Computed values

pre-reaction complex in the gas-phase reaction of HfI₄ with cyclo[OSiH₂OSiH₂OSiH₂OSiH₂] to give Hf(OSiH₂OSiH₂OSiH₂OSiH₂I)I₃, singlet; second reactant: a molecular model of a siloxane ring of four Si; surface modeled: silica | ωB97X-D3(BJ) | Hf-I distance (bond that the reaction breaks): 2.71 Å | Hf-I Mayer bond order (bond that the reaction breaks): 1.11 | Si-O distance (bond that the reaction breaks): 1.70 Å | Si-O Mayer bond order (bond that the reaction breaks): 0.84 | Hf-O distance (bond that the reaction forms): 2.31 Å | Hf-O Mayer bond order (bond that the reaction forms): 0.30
the transition state of the gas-phase reaction HfI4 + SiH3NHSiH3 → Hf(N(SiH3)2)I3 + HI, singlet path; second reactant: a molecular model of an imide bridge; surface modeled: silicon nitride | ωB97X-D3(BJ) (remark: another of the model's groups binds in the highest saddle, which may lie too low) | Hf-I distance (breaking bond): 3.08 Å | Hf-I Mayer bond order (breaking bond): 0.45 | H-N distance (breaking bond): 1.74 Å | H-N Mayer bond order (breaking bond): 0.09 | Hf-N distance (forming bond): 2.11 Å | Hf-N Mayer bond order (forming bond): 0.78
the transition state of the gas-phase reaction HfI4 + HOSiH2OSiH2OH → Hf(OSiH2OSiH2OH)I3 + HI, singlet path, step 2 of 2; path: proton relay through the neighboring OH; second reactant: a molecular model of a pair of neighbouring silanols; surface modeled: silica | ωB97X-D3(BJ) | Hf-I distance (bond that the reaction breaks): 3.00 Å | Hf-I Mayer bond order (bond that the reaction breaks): 0.49 | H-O distance (shorter bond that the reaction breaks): 1.37 Å | H-O Mayer bond order (shorter bond that the reaction breaks): 0.26 | H-O distance (longer bond that the reaction breaks): 3.88 Å | H-O Mayer bond order (longer bond that the reaction breaks): 0.00
reactant complex for HfI₄ + Si(NH₂)(OSiH₃)₃ → Hf(NHSi(OSiH₃)₃)I3 + HI in the gas phase, singlet; second reactant: a molecular model of an amino group on oxide; surface modeled: silicon oxynitride | ωB97X-D3(BJ) | Hf-I distance (bond that the reaction breaks): 2.76 Å | Hf-I Mayer bond order (bond that the reaction breaks): 1.05 | H-N distance (bond that the reaction breaks): 1.01 Å | H-N Mayer bond order (bond that the reaction breaks): 0.89 | Hf-N distance (bond that the reaction forms): 2.38 Å | Hf-N Mayer bond order (bond that the reaction forms): 0.48
the transition state of the gas-phase reaction HfI4 + Si(OH)2(OSiH3)2 → Hf(OSi(OH)(OSiH3)2)I3 + HI, singlet path; second reactant: a molecular model of a geminal silanol; surface modeled: silica | ωB97X-D3(BJ) (remark: another of the model's groups binds in the highest saddle, which may lie too low) | Hf-I distance (breaking bond): 3.04 Å | Hf-I Mayer bond order (breaking bond): 0.49 | H-O distance (breaking bond): 1.50 Å | H-O Mayer bond order (breaking bond): 0.16 | Hf-O distance (forming bond): 2.09 Å | Hf-O Mayer bond order (forming bond): 0.72
transition state for gas-phase abstraction from HfI₄ by atomic hydrogen to give HfI₃ and HI, doublet PES | ωB97X-D3(BJ) | Hf-I distance (breaking bond): 4.24 Å | Hf-I Mayer bond order (breaking bond): 0.09 | H-I distance (forming bond): 1.63 Å | H-I Mayer bond order (forming bond): 0.87
gaseous HfI(NMe2)2⁺, singlet, cation of: bis(dimethylamido)iodohafnium | ωB97X-D3(BJ) | Hf-I distance: 2.643 Å | shortest Hf-N distance (center to ligand): 1.950 Å | longest Hf-N distance (center to ligand): 1.963 Å | smallest I-Hf-N angle: 111 degrees | largest I-Hf-N angle: 114 degrees | N-Hf-N angle: 111 degrees
insertion reaction HfI₄ + SiH₂ → Hf(SiH₂I)I₃ in the gas phase | ωB97X-D3(BJ) (remark: the bond is only partly broken in the product) | Hf-I distance (broken bond, in the product): 2.91 Å | Hf-I Mayer bond order (broken bond, in the product): 0.55 | Hf-Si distance (new bond in the product): 2.65 Å | Hf-Si Mayer bond order (new bond in the product): 0.84 | Si-I distance (new bond in the product): 2.53 Å | Si-I Mayer bond order (new bond in the product): 0.88
gas-phase reaction HfI4 + cyclo[CH2SiH2CH2SiH2] → Hf(CH2SiH2CH2SiH2I)I3, second reactant: a molecular model of a carbosilane ring of two Si; surface modeled: a low-k organosilicate | ωB97X-D3(BJ) | Hf-I distance (reacting bond in the first reactant): 2.64 Å | Hf-I Mayer bond order (reacting bond in the first reactant): 1.26 | Hirshfeld charge on the Hf in the first reactant: 0.39 e | Si-C distance (reacting bond in the second reactant): 1.89 Å | Si-C Mayer bond order (reacting bond in the second reactant): 1.03 | Hirshfeld charge on the Si at the reaction site in the second reactant: 0.34 e
first-order saddle point on the gas-phase reaction path from HfI₄ + Si(NH₂)(OSiH₃)₃ to Hf(NHSi(OSiH₃)₃)I3 + HI, singlet path; second reactant: a molecular model of an amino group on oxide; surface modeled: silicon oxynitride | ωB97X-D3(BJ) (remark: another of the model's groups binds in the highest saddle, which may lie too low) | Hf-I distance (breaking bond): 3.14 Å | Hf-I Mayer bond order (breaking bond): 0.42 | H-N distance (breaking bond): 1.84 Å | H-N Mayer bond order (breaking bond): 0.07 | Hf-N distance (forming bond): 2.13 Å | Hf-N Mayer bond order (forming bond): 0.84
gaseous HfI2 | PBE0-D3(BJ) | Hf-I distance (centre to ligand): 2.672 Å | intrinsic atomic orbital charge on the central Hf: 0.58 e | Bader charge on the central Hf: 1.21 e
the reactant complex of the gas-phase ligand exchange HfI4 + SiH3N(CH3)2 → Hf(N(CH3)2)I3 + SiH3I, singlet | ωB97X-D3(BJ) | Hf-I distance (bond that the reaction breaks): 2.70 Å | Hf-I Mayer bond order (bond that the reaction breaks): 1.09 | Si-N distance (bond that the reaction breaks): 1.81 Å | Si-N Mayer bond order (bond that the reaction breaks): 0.82 | Hf-N distance (bond that the reaction forms): 2.44 Å | Hf-N Mayer bond order (bond that the reaction forms): 0.36
the transition state of the gas-phase silylation HfI4 + SiH4 → Hf(SiH3)I3 + HI, singlet path | ωB97X-D3(BJ) | Hf-I distance (breaking bond): 3.02 Å | Hf-I Mayer bond order (breaking bond): 0.46 | H-Si distance (breaking bond): 2.22 Å | H-Si Mayer bond order (breaking bond): 0.10 | Hf-Si distance (forming bond): 2.74 Å | Hf-Si Mayer bond order (forming bond): 0.90